DFT results

crystal & system & theory & result \\
\hline
first transition state in the aqueous oxidation of the Si-H bond of Si(SiH3)(CH3)(OH)-H (a cluster model of silicon with carbon) by peracetic acid & 3 further explicit waters, etchant at 1 mol/L, multistep oxidation; at this point: Si-O forms & ωB97M-V/SMD//B3LYP-D4 & WBI of the Si–H bond to the leaving group 0.85; IAO charge on the central Si atom 1.06 e; IAO atomic charge on the departing H atom -0.23 e; Wiberg bond index (WBI) for the incipient Si–O bond 0.14 \\
the intermediate in the aqueous oxidation of the Si-H bond of Si(SiH3)2F-H (a cluster model of silicon) by peracetic acid & 3 further explicit waters, etchant at 1 mol/L, multistep oxidation; at this point: adduct & ωB97M-V/SMD//B3LYP-D4 & WBI of the Si–H bond to the leaving group 0.89; IAO charge on the central Si atom 0.76 e; IAO atomic charge on the departing H atom -0.17 e; Wiberg bond order of the new Si–O bond 0.36 \\